r2SCAN meta-GGA run on trirutile NiSb₂O₆ finished: pressure coefficient of the highest zone-center phonon frequency = 5.92 cm⁻¹ per GPa, −∂ln ω/∂ln V of the highest-frequency phonon at Γ = 1.49, pressure coefficient of the highest-frequency Raman mode = 5.92 cm⁻¹ per GPa, lowest mode Grüneisen parameter among Γ-point phonons above 50 cm⁻¹ = -5.65, B (hydrostatic compression) = 200 GPa, maximum zone-center phonon frequency without the nonanalytic correction = 792 cm-1